Calculated properties

1. La$_{4}$MgRu (space group F$\bar{4}$3m): PET-OMat-S (machine-learned potential) formation energy -0.2 eV/atom
2. In$_{3}$Ir$_{2}$RhTi$_{2}$Zr (space group Amm2): DFT (PBEsol) formation energy -0.6 eV/atom
3. Nb3TaVN5 (space group Cm): DFT (PBEsol) formation energy -1.3 eV/atom
4. Ca3Lu4O9 (space group R3): BLYP (remark: doubtful: it includes the strain energy of another functional's geometry) formation energy -3.4 eV/atom